compound & space group & functional & result & experiment \\
\hline
C$_{19}$H$_{12}$INO & P2$_{1}$ & r2SCAN+SOC & valence spin splitting 17 meV; valence spin splitting coefficient α 0.09 eV Å; conduction spin splitting 1 meV & - \\
yttrium manganese silicide Y$_{2}$MnSi$_{2}$ & C2/m & r²SCAN & elastic constant (C46) 1.4 GPa & - \\
Hf$_{7}$B$_{6}$CN$_{2}$ & Cmmm & r²SCAN & nearest neighbours (B–B) 1.82 Å; nearest neighbours (Hf–N) 2.17 Å; nearest neighbours (Hf–C) 2.21 Å; nearest neighbours (Hf–B) 2.46 Å & - \\
CaYAgTe2S & Cmcm & r2SCAN+rVV10 & electron density of states mass 0.64 m_e; effective density of conduction states at 300 K 1.3e+19 per cm³; distance to the next conduction band 0.28 eV; hole mass 0.61 m_e; hole density of states mass 0.66 m_e; effective density of valence states at 300 K 1.4e+19 per cm³ & - \\
Fr3(SO4)2 & C2/m & r²SCAN & mean electron mass 14.00 m_e & - \\
LaF3 & P63/mmc & HSE06 & computed least direct gap 9.48 eV; computed band gap with spin-orbit coupling 9.37 eV & LaF3 (P-3c1): band gap 10.0 eV (approximate), band gap 9.7 eV \\
Cu2MnGeTe2S2 & Fmm2 & r²SCAN & sizes of spin moments (with spin-orbit coupling, Mn) 4.16 μB & - \\
monoclinic Ba4BiPBr2 & P2/m & r2SCAN+rVV10 shifted to the HSE06 gap & refractive index at long wavelengths 2.49; electronic permittivity 6.19; refractive index at 589 nm 2.78; birefringence at long wavelengths 0.062; birefringence at 589 nm 0.303; onset of direct absorption at 1 per μm 1.32 eV & - \\
Sr-Pd-Ag compound Sr$_{5}$PdAg$_{2}$ & Pbam & r²SCAN & states at the Fermi level per eV per atom of its element (Sr 4d) 0.66; states at the Fermi level per eV per atom of its element (Pd 4d) 0.048; states at the Fermi level per eV per atom of its element (Ag 4d) 0.023 & - \\
calcium iridium palladium phosphide Ca$_{2}$IrPdP$_{2}$ & Pmc2$_{1}$ & r²SCAN & states at the Fermi level 0.62 per eV per atom & - \\
La$_{4}$O$_{4}$Se$_{3}$ & Amm2 & r²SCAN & energy of formation -3.13 eV/atom & - \\
Rh-Pt-In compound RhPt$_{5}$In$_{2}$ & Pbam & r²SCAN & width of hyperbolic range 0.00 eV; mean interband ε2 from 800 to 2500 nm 31 & - \\
La-Pt-Sn compound La$_{3}$PtSn$_{3}$ & C2/m & r²SCAN & magnetisation 0.045 T; spin polarisation at Fermi level -45 % & - \\
La3FeC3 & Cmcm & r²SCAN & band centre from the Fermi level (filled shells, C 2p) -2.58 eV & - \\
C$_{22}$H$_{28}$N$_{6}$O$_{8}$Zn & P$\bar{1}$ & r2SCAN+rVV10 & bulk over shear modulus 2.86; longitudinal sound speed 4.48 km/s; transverse sound speed 2.19 km/s; mean sound speed 2.46 km/s; Debye temperature 359 K; minimum lattice thermal conductivity 1.2 W/(m K) & - \\
Sr-Cu-Sn compound Sr$_{3}$Cu$_{4}$Sn$_{4}$ & Immm & r²SCAN & interband ε2 (0.5 eV) 44; interband ε2 (0.75 eV) 26; interband ε2 (1 eV) 25; interband ε2 (1.25 eV) 17; interband ε2 (1.5 eV) 14; interband ε2 (2 eV) 11 & - \\